RPBE gives H at the Σ = 9 (114)[11̄0] symmetric tilt grain boundary in bcc Mo (solute coverage 1.19 atoms/nm²) (remark: the same calculation in r2SCAN missed its lab check) a segregation energy from its most stable site in bulk Mo (negative if bound) (most stable site) of -0.84 eV.
HSE06 on r²SCAN geometries predicts that InGaZnO4 (R3m) with Al on 25% of the In sites (3.1×10²¹ cm⁻³) (crystal with Ga and Zn in separate layers, periodic array of neutral dopants, at the undoped r2SCAN lattice, no spin-orbit coupling) (remark: not checked against measurements) has a band velocity relative to the undoped band's (corrected for the array's band folding, conduction band, at the level that one electron per dopant would reach) of 0.96, a spectral weight kept by the unfolded band (conduction band, at the level that one electron per dopant would reach) of 95 %, a share of the band on Al (conduction band, at the level that one electron per dopant would reach) of 1.4 % and a share of the band on the replaced atom before doping (conduction band, at the level that one electron per dopant would reach) of 5.7 %.
r²SCAN+rVV10 predicts that a C atom (bonded to F and 2 C, and to Ru of the surface; C-F 1.41 Å, C-C 1.44 to 1.47 Å, C-surface Ru 2.14 Å) of intact adsorbed hexafluorobutadiene on clean Ru(0001) (θ = 0.99 nm⁻²) has a height above the adsorbate-free surface's top heavy atom of 2.0 Å.
DFT-r2SCAN predicts that an O atom (bonded to 1 Ga and 2 Zn; 3.82 Å from the defect) at interstitial H (charge -1; as a hydroxyl; nearest metals Ga at 2.3 Å, Zn at 2.4 Å, In at 2.6 Å, Zn at 2.9 Å and In at 3.0 Å) in underdense amorphous InGaZnO₄ of density 4.75 g/cm³ (remark: such values missed their lab check; a learned potential made the glass; metals trap two of the electrons, and in HSE06 such forms are almost never as stable as charge +1) has a quadrupole coupling C_Q of ¹⁷O of 4.68 MHz and a field-gradient asymmetry η of 0.38.
DFT-r2SCAN predicts that the asymmetric 44.4° grain boundary (1 -11 5)/(-1 -1 1) (Σ21) in fcc Ir (remark: not checked against measurements) has a grain boundary energy of 1.76 J/m².
transition-state theory on r²SCAN+rVV10 predicts that the etch step (*Si)3SiF + HF(g) + HF(g) → (*Si)2SiF2 + *SiH + HF(g) (HF breaking the Si-Si back bond, with a second HF as the proton's relay) on Si(111) covered by 1 ML H (one per top Si atom) (surface area of 1.15 nm² per cell) (remark: this method missed its lab check on barriers) has a log10 of the rate constant of crossing the barrier in s⁻¹ (from the adsorbed state, 25 °C) of -17.1, a log10 of the rate constant of crossing the barrier in s⁻¹ (from the adsorbed state, 250 °C) of -4.4 and a log10 of the rate constant of crossing the barrier in s⁻¹ (from the adsorbed state, 600 °C) of 2.4.
HSE06 on r²SCAN geometries gives a Ga atom (bonded to 4 O; 3.94 Å from the defect) at an O vacancy holding one H (charge -1; as H on metal; the missing O was bonded to 4 Zn; nearest metals Zn at 1.4 Å, Zn at 1.6 Å, Zn at 1.8 Å, Zn at 2.2 Å and Zn at 3.6 Å) in amorphous gallium-zinc oxide (1:5 Ga:Zn) (remark: such values missed their lab check; a learned potential made the glass; metals trap two of the electrons, and in HSE06 such forms are almost never as stable as charge +1) a quadrupole coupling C_Q of ⁷¹Ga of 25.5 MHz.
harmonic transition-state theory on RPBE//rev-vdW-DF2 predicts that dissociation of adsorbed CHCHCC into CHCCC* and H* on Al-terminated Al₃Ta(110) (remark: the surface itself rearranges) has a log10 of the forward rate constant in s⁻¹ (200 °C) of -9.4, a log10 of the forward rate constant in s⁻¹ (300 °C) of -5.5, a log10 of the forward rate constant in s⁻¹ (400 °C) of -2.7 and a log10 of the backward rate constant in s⁻¹ (300 °C, per site at unit coverages) of 6.1.
PBEsol + Boltzmann transport with electron-phonon scattering predicts that L12 lanthanum tristannide (Pm3̄m, no. 221) (remark: the same calculation in r2SCAN missed its lab check) has a phonon-limited resistivity at 295 K of 19.2 μΩ cm and an electron mean free path at 295 K, as ρλ over the phonon-limited resistivity of 4.85 nm.
r²SCAN+rVV10//rev-vdW-DF2 predicts that atomic Cu adsorbed on Al-terminated θ-CuAl2(001) precovered with 8.2 Cl per nm² (1.46 nm² cell) (remark: the same calculation in rev-vdW-DF2 missed its lab check on clean surfaces; the surface itself rearranges; an adsorbed atom has sunk below the surface) has a formation energy (against Cu(s)) of -0.31 eV and a change in adsorption energy from the clean surface (positive if weaker) of -0.71 eV.
ωB97X-D3(BJ) predicts that ScBr₃ + SiH₂Cl₂ → Sc(SiHCl₂)Br₂ + HBr (silylation, gas phase) has a Sc-Si distance (new bond in the first product) of 2.61 Å, a Sc-Si Mayer bond order (new bond in the first product) of 0.73, a Hirshfeld charge on the Sc in the first product of 0.43 e, a H-Br distance (new bond in the second product) of 1.42 Å and a H-Br Mayer bond order (new bond in the second product) of 0.99.
harmonic transition-state theory on rev-vdW-DF2 gives the reaction cyclo[CCCHCHCH]* → CCHCHCHC* on Al-terminated γ-TiAl(110) (remark: this method missed its lab check on barriers) a log10 of the forward rate constant in s⁻¹ (200 °C) of 10.8, a log10 of the forward rate constant in s⁻¹ (300 °C) of 11.2, a log10 of the forward rate constant in s⁻¹ (400 °C) of 11.5 and a log10 of the backward rate constant in s⁻¹ (300 °C) of 6.5.